Sc3AlB (Pm-3m, No. 221); r2SCAN; shear modulus: 59 GPa; Young's modulus: 144 GPa
X1-lanthanum oxyorthosilicate(10-1) surface; r2SCAN; surface energy: 0.8 J/m²